Simulation summary

crystal, space group, method, result
TiPd5, Cmmm, r²SCAN, interband imaginary permittivity ε″ at 3 eV 20; interband imaginary permittivity ε″ at 5 eV 5.4
La3Ni2IrZn3, P-62m, r²SCAN, interband imaginary permittivity ε″ at 3 eV 13; interband imaginary permittivity ε″ at 5 eV 7.1
Ca2NiPd2, Immm, r²SCAN, interband imaginary permittivity ε″ at 3 eV 8.8; interband imaginary permittivity ε″ at 5 eV 5.1
Mg15Hf, P-6m2, r²SCAN, interband imaginary permittivity ε″ at 0.5 eV 165; interband imaginary permittivity ε″ at 0.75 eV 125; interband imaginary permittivity ε″ at 1 eV 74; interband imaginary permittivity ε″ at 1.25 eV 45; interband imaginary permittivity ε″ at 1.5 eV 33; interband imaginary permittivity ε″ at 2 eV 15
CrSbS2, R-3m, r²SCAN, interband imaginary permittivity ε″ at 0.5 eV 0.81; interband imaginary permittivity ε″ at 0.75 eV 0.90; interband imaginary permittivity ε″ at 1 eV 2.7; interband imaginary permittivity ε″ at 1.25 eV 7.3; interband imaginary permittivity ε″ at 1.5 eV 8.3; interband imaginary permittivity ε″ at 2 eV 10
ScFeNiSi2, I-4m2, r²SCAN, interband imaginary permittivity ε″ at 3 eV 11; interband imaginary permittivity ε″ at 5 eV 8.4
PdCu8, I4/mmm, r²SCAN, interband imaginary permittivity ε″ at 0.5 eV 133; interband imaginary permittivity ε″ at 0.75 eV 39; interband imaginary permittivity ε″ at 1 eV 15; interband imaginary permittivity ε″ at 1.25 eV 8.6; interband imaginary permittivity ε″ at 1.5 eV 11; interband imaginary permittivity ε″ at 2 eV 11
Mg2AgAl2, C2/m, r²SCAN, interband imaginary permittivity ε″ at 0.5 eV 60; interband imaginary permittivity ε″ at 0.75 eV 43; interband imaginary permittivity ε″ at 1 eV 34; interband imaginary permittivity ε″ at 1.25 eV 43; interband imaginary permittivity ε″ at 1.5 eV 47; interband imaginary permittivity ε″ at 2 eV 34